one Ga atom on free-standing monolayer 1H-MoSe2 with O in place of one Se of the upper face, where it lands from above
functional: r2SCAN+rVV10
remark: the spin state depends on the k-mesh
Hirshfeld moment of Ga: 0.00 μB
net spin moment: 1 μB